Compound & Space group & Case & Method & Remark & net spin moment [μB per atom] \\
\hline
Mn-Fe-Co-Ni compound MnFe$_4$Co$_4$Ni & P4mm & +3% axial strain along [110] at fixed cross-section & r2SCAN & - & 2.17 \\
Pr-Cu-Al compound PrCuAl$_3$ & I4mm & - & HSE06 & - & 0.42 \\
Cd1 Cr1 O10 Si4 & P4/ncc & - & HISS & - & 0.25 \\
cesium sodium manganese hydride (Cs$_2$NaMnH$_6$) & P$\bar{3}$m1 & - & HSE06 & - & 0.20 \\
L21 MnIr$_2$Ga & - & - & HSE06 & - & 1.07 \\
RuCo5 & P-62m & - & r2SCAN & - & 1.69 \\
Ni-Cu compound Ni$_5$Cu & P$\bar{6}$m2 & -0.75% biaxial strain parallel to (0001) & PBEsol & - & 0.46 \\
Fe-Ga-In compound FeGaIn & Pmmm & in the FeGaAl lattice & PBEsol & - & 0.00 \\
titanium niobium molybdenum oxide (TiNb$_2$MoO$_6$) & R3 & in the TiV$_2$MoO$_6$ lattice & PBEsol & - & 0.18 \\
Ca6VSO7 & F-43m & - & r2SCAN & - & 0.07 \\
Co-Pt-Al compound Co$_5$PtAl$_6$ & Cmmm & - & SCAN+rVV10 & - & 0.22 \\
alpha-Sr$_2$VO$_4$ & I4/mmm & - & TPSS & - & 0.13 \\
V-Pb compound VPb$_2$ & P6$_2$22 & - & HSE06 & not the ground state & 1.13 \\
Mn-Ga-Al compound Mn$_2$GaAl & P4/mmm & - & PBEsol & - & 0.91 \\
calcium vanadium oxide (Ca$_2$VO$_4$) & I$\bar{4}$2d & magnetic ordering: ferromagnetic & r2SCAN & - & 0.14 \\
chromium(VI) oxide (CrO$_3$) & Pm$\bar{3}$m & - & r2SCAN & not the ground state & 0.00 \\
lanthanum yttrium manganese silicide (LaYMn$_4$Si$_4$) & Cmmm & - & r2SCAN & - & 0.90 \\
L12 PuAl$_3$ & - & - & r2SCAN+SOC & not the ground state; doubtful & 1.27 \\
U-Sn compound USn$_3$ & Pm$\bar{3}$m & - & PBEsol & not the ground state; doubtful & 0.31 \\
Mn-Ni compound MnNi$_5$ & P$\bar{6}$2m & -0.75% biaxial strain parallel to (0001) & PBEsol & - & 0.94 \\
copper oxide (Cu$_5$O$_8$) & F$\bar{4}$3m & - & r2SCAN & doubtful & 0.38 \\
Ir5CoAl4 & P4/mmm & - & OFR2 & - & 0.27 \\
Mn-Au-In compound MnAu$_4$In$_3$ & I4/mmm & - & PBEsol & - & 0.50 \\
PrRhSi & P4/nmm & - & HSE06 & - & 0.77 \\
MnRhIr6 & Fmmm & - & PBEsol & - & 0.24 \\
manganese selenate (MnSeO$_4$) & Cmcm & - & LDA & - & 0.83 \\
Al2 Co2 Rh1 Ru1 Ti2 & P$\bar{4}$m2 & - & r2SCAN & - & 0.12 \\
lead ruthenium tantalum oxide (Pb$_2$RuTaO$_6$) & P4/mmm & - & TPSS & - & 0.10 \\
iron silver selenide (Fe$_2$AgSe$_2$) & I4/mmm & in the Fe$_2$TlSe$_2$ lattice & PBEsol & - & 1.08 \\
Fe1 O1 Pd1 Te1 & Pmmn & parallel magnetic moments & r2SCAN & - & 0.96 \\
Mn-Ni-Fe compound MnNi$_5$Fe$_2$ & I4/mmm & -3% biaxial strain parallel to (001) & TM & - & 1.42 \\
barium titanium ruthenium oxide (Ba$_4$TiRu$_3$O$_{12}$) & R$\bar{3}$m & - & PBEsol & - & 0.13 \\